SrPtO3 in P63mc by r2SCAN => elastic constant (C11) 108 GPa, elastic constant (C12) 32.2 GPa, elastic constant (C13) 29.2 GPa, elastic constant (C33) 274 GPa, elastic constant (C44) -0.5 GPa
La5Ga2Te2 in Cmce by r²SCAN+rVV10 => elastic constant (C44) 26.0 GPa, elastic constant (C55) 24.9 GPa, elastic constant (C66) 11.1 GPa
CsSmP4O12 in P21/c by r2SCAN => elastic constant (C11) 93.0 GPa, elastic constant (C12) 36.7 GPa, elastic constant (C13) 33.6 GPa, elastic constant (C22) 110 GPa, elastic constant (C23) 48.3 GPa, elastic constant (C33) 123 GPa
Ca2Pd6Sb in C2/m by r2SCAN => elastic constant (C11) 145 GPa, elastic constant (C12) 74.7 GPa, elastic constant (C13) 86.5 GPa, elastic constant (C22) 159 GPa, elastic constant (C23) 96.0 GPa, elastic constant (C33) 147 GPa
Ti5O2 in C2/c by r2SCAN => elastic constant (C46) -17.9 GPa
ErNiGe3 in Cmmm by r2SCAN => elastic constant (C55) 58.9 GPa, elastic constant (C66) 74.3 GPa
AuPF6 in Fm-3m by r2SCAN (remark: elastically unstable) => elastic constant (C11) 33.9 GPa, elastic constant (C12) 29.9 GPa, elastic constant (C44) -0.9 GPa
Ti8MnGa2 in Immm by r2SCAN => elastic constant (C11) 228 GPa, elastic constant (C12) 60.0 GPa, elastic constant (C13) 68.2 GPa, elastic constant (C22) 173 GPa, elastic constant (C23) 58.9 GPa, elastic constant (C33) 198 GPa